Formula, Case, Functional, Remark, "Log10 of the reaction probability per collision from the gas (300 °C, if the layer doesn't block it)"
reaction Ru(cymene)(tmm)* → Ru(cyclo[C(C(CH3)2)CHCHC(CH3)CHCH])(tmm)* + H* on Ru(0001) precovered with 5.0 O per nm², "1.59 nm² cell, cymene: p-cymene, tmm: trimethylenemethane", harmonic transition-state theory on optB88-vdW//rev-vdW-DF2, "the same calculation in rev-vdW-DF2 missed its lab check on clean surfaces' barriers; any barrier to entering the layer is left out; may be too fast, as any rise to the separated fragments isn't counted", 0.0
reaction Mo(PhMe)2* → Mo(PhMe)* + PhMe* on Mo(110) precovered with 9.1 H per nm², in-plane cell area 1.75 nm², harmonic transition-state theory on r²SCAN+rVV10//rev-vdW-DF2, "the same calculation in rev-vdW-DF2 missed its lab check on clean surfaces' barriers; the path may rise further; any barrier to entering the layer is left out; only an estimate, as no saddle converged; may be too fast, as any rise to the separated fragments isn't counted", 0.0
N2O* dissociation to N2* + O* on O/Rh(111) with an initial coverage of 9.9 O atoms/nm², in-plane cell area 1.01 nm², harmonic transition-state theory on RPBE//rev-vdW-DF2, "the barrier may be far too high, as the path may not begin at the reactant's lowest pose; the layer rearranges into a higher form than its reference, and a lower one may exist; the search may have missed a lower arrangement of the layer", -18.7
N2H4* dissociation to 2 NH2* on the Ir(211) surface covered with 1.8 CH2CHCH2 per nm², in-plane cell area 1.09 nm², harmonic transition-state theory on RPBE//rev-vdW-DF2, any barrier to entering the layer is left out, -0.4